{"compound": "Hf8Pd11", "space_group": "P4mm", "method": "r2SCAN", "magnetization M [μB/atom]": 0.0}